Simulation summary

Formula	Symmetry	Case	Functional	Remark	Result
Ni on W's site in free-standing monolayer 2H-WSe2	-	-	r2SCAN+rVV10	a lower bound, as the guest's own compounds aren't counted; not checked against measurements	E_f (q = 0, W-rich, μ_Ni = μ(fcc Ni)) 3.38 eV; E_f (q = 0, Se-rich, μ_Ni = μ(fcc Ni)) 1.76 eV
O₂ on clean Pd(111)	-	0.95 intact molecules per nm²	RPBE	-	min. d(O–Pd), adsorbate O to surface Pd 2.04 angstrom
the gas-phase ion-pair formation e⁻ + SnMe(SiH3) → Sn(SiH3)⁺ + CH3⁻ + e⁻	-	-	r2SCAN-D4//ωB97X-D3(BJ)	not checked against measurements	reaction threshold energy from thermochemistry at 0 K 9.48 eV
gaseous [(CuF)2]⁺	-	doublet, cation of: copper monofluoride dimer	ωB97X-D3(BJ)	-	zero point energy (ZPE) 0.123 eV; lowest harmonic frequency 54 cm^-1; highest harmonic frequency 750 cm^-1
non-crystalline InGaZnO₄ carrying 6.9 OH per nm² of surface	-	O atom (in C2H6GaO; bonded to H and Ga, and to Ga of the surface) of the adsorbed product of the step O-GaEt2* + H2O → O-GaEt(OH)* + C2H6 (earlier: GaEt3 binds at O-H and loses Et as C2H6), areal coverage of 0.86 per square nanometer	HSE06 ΔSCF on r2SCAN+rVV10 geometries	not checked against measurements; one small patch, and a learned potential made the glass; the surface is metastable, as it has a lower form; the product may have lower forms	ΔBE(O 1s) vs. gas-phase H₂O (reference O bonded to 2 H) -2.20 eV
gas-phase encounter complex of HfCl₄ and C₆H₅OH leading to Hf(OC₆H₅)Cl₃ and HCl	-	singlet; second reactant: a molecular model of a phenolic hydroxyl; surface modeled: an oxidised carbon mask, or a resist	ωB97X-D3(BJ)	-	separation of the hydrogen and chlorine atoms between which the reaction forms a bond 2.51 angstrom; H-Cl Mayer bond order (bond formed by the reaction) 0.03
O₂ interstitial in amorphous Ga-Zn oxide with a cation ratio of Ga:Zn = 1:5	-	site beside a cavity, triplet O₂ when q = 0, metal-bonded through only one O, O–Zn bond length 2.38 Å	DFT-HSE06	a learned potential made the glass; not checked against measurements, and a related check on crystals missed; one site in one model; includes a lasting rearrangement of the glass	U_eff 0.55 eV
aqueous cleavage of the Si-N bond of SiF2-NH in the ring SiF2NH(SiH2NH)2 (a cluster model of silicon nitride) by F⁻	-	3 additional explicit waters, etchant concentration 1 mol/L, associative mechanism, alternative to the lowest-energy path located	PBE0-D3(BJ)/SMD//B3LYP-D4	this method missed its lab check; ωB97M-V's Si-N barriers are far below those from measured etch rates	overall free-energy barrier ΔG‡ (25 °C, largest climb from the reactants or any earlier minimum) 76.6 kJ/mol
gas-phase reaction TeMeEt → TeMe + Et	-	-	PBE0-D3(BJ)	-	d_reactant(Te-C), leaving ligand 2.149 angstrom; total Mayer-Wiberg bond order to the leaving ligand 0.97; relaxed force constant of the bond that breaks 208 N/m; sum of Bader atomic charges over the leaving ligand in the reactant -0.19 e; electronic bond dissociation energy without fragment relaxation 273 kJ/mol
Y-substituted Pbca ZrO₂ (antipolar orthorhombic), Y/(all cations) = 6.25%, compensating O vacancy site fraction = 1.56%	-	lattice-matched to the polar phase's (111) plane under -2% biaxial strain, own minimum-energy orientation, cation disorder from a single Zr₃₀Y₂O₆₃ SQS	DFT (LDA)	not checked against measurements	energy relative to the polar orthorhombic Pca2_1 film -8.9 meV per formula unit
Mo	Im3̄m, No. 229	freestanding 1.1 nm thick membrane with (100) surface orientation, made, 7 layers of atoms, upper face decorated with ordered hydrogen adatoms at an areal density of 10.1 nm⁻²	RPBE on rescaled r2SCAN geometries	this method missed its lab check on elements' work functions	work function Φ averaged over both faces 4.13 eV
gaseous SiF3Cl	-	-	PBE0-D3(BJ)	-	dipole moment μ 0.66 D; HOMO eigenvalue -10.47 eV; calculated HOMO-LUMO energy gap 9.95 eV; ZPVE 29.5 kJ/mol; standard entropy S° at 298 K 308 J/(mol K); harmonic vibrational frequency of the most intense IR band 1005 cm^-1
MgF₂ (110)	-	ligand transfer F* + SiCl2(CH3)2 → Cl* + SiFCl(CH3)2, which hands Cl to a top Mg atom (originally bonded to 5 F), 1.58 nm² supercell	rev-vdW-DF2//r2SCAN+rVV10	r2SCAN+rVV10 missed its lab check on barriers	intrinsic activation energy (relative to the adsorbed reactant) 0.85 eV; ETS relative to the separated reactants -0.03 eV; reverse activation energy from the adsorbed products 0.65 eV
gas-phase dissociation YH(NHMe)2 → YH(NHMe) + NHMe	-	-	CCSD(T)//ωB97X-D3(BJ)	not checked against measurements	ΔE_diss(0 K) 3.98 eV
the B20 CoSi(001) / 7 atomic planes of N-terminated rock-salt TaN(111) / B20 CoSi(001) junction	-	listed from the bottom up, matched at 5:12:5 surface cells, strained by up to 2.7%, each crystal's close-packed rows turned from the last one's by 7° then 7°	DFT-PBEsol	the same calculation in r2SCAN missed its lab check; an idealized interface; a layer is distorted or partly rebuilt; a lower structure may exist	work of adhesion (between the lower CoSi and the TaN) 0.92 J/m²; work of adhesion at the upper TaN/CoSi interface 1.75 J/m^2
amorphous indium gallium zinc oxide with an atomic ratio of In:Ga:Zn = 1:3:6	-	Zn atom (neighbours O at 1.96, 1.98, 2.01 and 2.05 Å; nearest metal Zn at 3.05 Å; 2.05 Å from the defect) at an O vacancy (charge +2; the missing O was bonded to 1 Ga and 3 Zn; nearest metals Zn at 2.1 Å, Zn at 2.4 Å, Ga at 2.5 Å, Ga at 2.9 Å and Zn at 3.2 Å)	HSE06 ΔSCF on r2SCAN geometries	not checked against measurements; a learned potential made the glass; the structure isn't a minimum in HSE06; includes a lasting rearrangement of the glass; without the cell's charged background, about 0.2 eV higher per unit of positive charge	Zn 2p binding energy relative to the average for zinc in the defect-free film 0.13 eV